DFT results

According to r2SCAN+rVV10, the reaction S (adatom) + As (top layer) → S (top layer) + As (adatom) (incorporation of an adatom) on clean Si(001)-2×1, with its top layer of As (2.36 nm² cell) (remark: includes a rearrangement of the surface) has an average distance from the top-layer S atom to its bonded host neighbors of 2.22 angstrom.